Simulation summary

crystal, system, functional, remark, result
borosilicate glass (BSG) with 4 B atoms per 15 Si atoms (Si30B8O72 cell), "reaction B-O + HCl → B-Cl + H-O of one molecule with one B-O bond, averaged over 3 representative bonds", rev-vdW-DF2 on r2SCAN+rVV10 geometries, "barely checked against measurements; the glass is a bond-switching model; probably about 0.2 eV too low, to judge by coupled cluster on molecules; at some sites the attacked bond doesn't fully break", energy of the transition state with respect to the separated reactants (free molecule and glass) 0.89 eV; activation barrier ΔE‡ referenced to the molecule's most stable precursor state at the bond 1.01 eV
NH2-terminated α-cristobalite SiO2(101) at 4.9 NH2 nm⁻², "etch step (*O)3Si(NH2) + HCl(g) → (*O)3SiCl + NH3(g) (HCl replacing NH2), in-plane cell area of 1.63 nm²", rev-vdW-DF2//r2SCAN+rVV10, "r2SCAN+rVV10 missed its lab check on barriers; a higher saddle may lie on the way; a lower path may exist; the saddle covers only a later part of the step; the surface is metastable, as it has a lower form", TS energy relative to isolated reactants 0.54 eV
carbon-doped oxide (SiCOH) with one CH3 per Si (amorphous Si22C22O33H66 model), "reaction Si-CH3 + HBr → Si-Br + CH4 of one molecule with one Si-CH3 bond, single site chosen for a low-energy transition state: bond length 1.84 Å, Si under attack with 3 O and 1 C neighbors, departing C with 3 H and 1 Si neighbors and angles to the bond of 111°, 111° and 112°", r2SCAN+rVV10, "barely checked against measurements; the glass is a bond-switching model; probably about 0.2 eV too low, to judge by coupled cluster on molecules", energy of the transition state with respect to the separated reactants (free molecule and glass) 1.00 eV; activation barrier ΔE‡ referenced to the molecule's most stable precursor state at the bond 1.49 eV
"H-containing amorphous SiBCN (8 at.% H, simulated as Si28B24N54C8H10)", "reaction B-N + CH3OH → B-OCH3 + H-N of one molecule with one B-N bond, at a 1.51 Å bond chosen as representative, where the B under attack is bound to 2 N and 1 C and the departing N to 1 B and 2 Si, that N having back bonds at 124° and 140° to the bond", rev-vdW-DF2 on r2SCAN+rVV10 geometries, "barely checked against measurements; the glass is a bond-switching model; this glass's gap and easiest reactions may be those of defects; probably about 0.2 eV too low, to judge by coupled cluster on molecules; the attacked bond doesn't fully break", energy of the transition state with respect to the separated reactants (free molecule and glass) 2.16 eV; activation barrier ΔE‡ referenced to the molecule's most stable precursor state at the bond 2.74 eV
amorphous Hf2Si2O5N2, "reaction Hf-O + H2 → Hf-H + H-O of one molecule with one Hf-O bond, mean over 3 typical bonds", r2SCAN on r2SCAN+rVV10 geometries, "barely checked against measurements; a learned potential made the glass; probably about 0.2 eV too low, to judge by coupled cluster on molecules; the search is unsure in glasses with a metal; at some sites the attacked bond doesn't fully break", energy of the transition state with respect to the separated reactants (free molecule and glass) 2.16 eV
MgSiO3 in the amorphous state, "reaction Si-O + H2 → Si-H + H-O of one molecule with one Si-O bond, one 1.62 Å bond screened for low product energy, nearest neighbours 4 O for the attacked Si and 1 Si plus 2 Mg for the leaving O, whose remaining bonds lie 91° and 170° from this one", rev-vdW-DF2 on r2SCAN+rVV10 geometries, "barely checked against measurements; a learned potential made the glass; other bonds change too; probably about 0.2 eV too low, to judge by coupled cluster on molecules; the search is unsure in glasses with a metal", energy of the transition state with respect to the separated reactants (free molecule and glass) 2.39 eV
Si0.5Ge0.5(100)-(2×1) with one Cl per dimer atom, "etch step (*Si)GeCl3 + Cl(g) → *Si• + GeCl4(g) (Cl• breaking the last Ge-Si back bond, from the Ge side; once the site has reacted with 2 Cl2), initial bond lengths at one Ge site: Ge–Cl 2.17, 2.18, 2.19 Å, Ge–Si 2.53 Å, cell area 1.22 nm²", HSE06-D3(BJ)//r2SCAN+rVV10, this method missed its lab check on barriers; a lower path may exist; includes the strain of a crowded layer; one random arrangement of the alloy; semilocal DFT tends to lower or remove radicals' barriers; without the halogen atom's spin-orbit coupling, transition state energy with respect to the separated reactants 0.28 eV
Si46N32C26H28 model of a-SiCN:H at 21 at% H, "reaction Si-H + H2 → Si-H + H2 of one molecule with one Si-H bond, at one 1.49 Å Si–H bond selected for a low transition-state energy, attacked Si coordinated by 1 H, 1 N and 2 C, leaving H by 1 Si", r2SCAN on r2SCAN+rVV10 geometries, "barely checked against measurements; the glass is a bond-switching model; other bonds change too; this glass's gap and easiest reactions may be those of defects; probably about 0.2 eV too low, to judge by coupled cluster on molecules", energy of the transition state with respect to the separated reactants (free molecule and glass) 2.28 eV; activation barrier ΔE‡ referenced to the molecule's most stable precursor state at the bond 2.32 eV
Al2SiO5 in the amorphous state, "reaction Al-O + H2 → Al-H + H-O of one molecule with one Al-O bond, single representative site, r(Al–O) = 1.87 Å, 5 O on the attacked Al, 4 Al on the leaving O, angles to the bond 84°/123°/138°", PBE0-D3(BJ) on r2SCAN+rVV10 geometries, "barely checked against measurements; a learned potential made the glass; probably about 0.2 eV too low, to judge by coupled cluster on molecules; the search is unsure in glasses with a metal", energy of the transition state with respect to the separated reactants (free molecule and glass) 2.66 eV; activation barrier ΔE‡ referenced to the molecule's most stable precursor state at the bond 2.46 eV
organosilicate glass (SiCOH) with one methyl group to three Si (modelled as Si30C10O55H30), "reaction Si-CH3 + H2S → Si-SH + CH4 of one molecule with one Si-CH3 bond, lowest found in a search over such bonds", r2SCAN+rVV10, "barely checked against measurements; the glass is a bond-switching model; probably about 0.2 eV too low, to judge by coupled cluster on molecules", energy of the transition state with respect to the separated reactants (free molecule and glass) 1.98 eV
"hydroxylated monoclinic HfO2(-111), with 2.3 terminal OH and 2.3 bridging OH per nm²", "reaction O-H* + BCl3 → O-BCl2* + HCl (first ligand exchange), simulation cell of area 1.31 nm²", rev-vdW-DF2//r2SCAN+rVV10, r2SCAN+rVV10 missed its lab check on barriers; a higher saddle may lie on the way; the saddle may be that of another motion, TS energy relative to isolated reactants -1.34 eV; backward barrier from an intermediate 0.36 eV
"hydrogenated amorphous silicon, with 10% H (modelled as H12Si108)", "reaction Si-H + HBr → Si-Br + H2 of one molecule with one Si-H bond, at one 1.5 Å bond picked as typical, with the attacked Si bonded to H at 1.50, Si at 2.33, Si at 2.35 and Si at 2.48 Å, and the leaving H to 1 Si", rev-vdW-DF2 on r2SCAN+rVV10 geometries, "barely checked against measurements; a learned potential made the glass; some cells of the glass have a lower form; probably about 0.2 eV too low, to judge by coupled cluster on molecules", energy of the transition state with respect to the separated reactants (free molecule and glass) 1.00 eV